DFT-HSE06 predicts that La on Hf's site next to Zr on Hf's site in monoclinic HfO2 [P21/c] (charge +2, spin 3/2, about C1 symmetry, nucleus: O with 2 Hf at 2.05 to 2.11 Å, 1 O at 2.10 Å and 1 La at 2.34 Å, 6.03 Å from the atom with the most spin) has a smallest-magnitude principal value of the ¹⁷O hyperfine tensor of 7.45 MHz, a ¹⁷O A-tensor eigenvalue of intermediate magnitude of 7.94 MHz, a largest-magnitude principal value of the ¹⁷O hyperfine tensor of -73.1 MHz and a core contribution to the ¹⁷O Fermi contact term of 23.1 MHz.